Simulation summary

* ferroelectric orthorhombic hafnium oxide, titanium on the hafnium site adjacent to yttrium on the hafnium site (TiHf–YHf), charge 0, spin 1/2, about C1 symmetry, nucleus: Ti with 7 O at 1.88 to 2.29 Å, part of the defect, 2.15 Å from the atom with the most spin: DD-PBE0 on HSE06 geometries (remark: transition-metal guests' couplings missed their lab check; a lower, rearranged state exists; the electron may be partly the host's own; the orbital term is left out, and may be large) dipolar hyperfine constant T for ⁴⁷Ti (A∥ = a_iso + 2T) -0.22 MHz
* WF6 adsorbed on α-quartz SiO2(10-10) with 7.6 vicinal silanols per nm², coverage 0.76 per nm², intact: ωB97M-V//r2SCAN+rVV10 (remark: the same calculation in r2SCAN+rVV10 missed its lab check) adsorption energy (negative if bound) -0.36 eV